Computed values

The reaction Ru(tmm)(CO)3 → Ru(tmm)(CO)2* + CO (Ru(tmm)(CO)3 = tricarbonyl(trimethylenemethane)ruthenium) on amorphous Ta2O5 with 4.7 OH per nm² (1.27 nm² cell) was studied in r2SCAN+rVV10 (remark: one patch of a glass that a learned potential made; the slab has a lower form), where its Ru–O separation at the saddle point for the bond that forms equals 2.64 Å, its d_TS(Ru–C) of the bond cleaved in the reaction equals 2.66 Å and its lower limit on the imaginary-mode wavenumber at the TS equals 129 1/cm.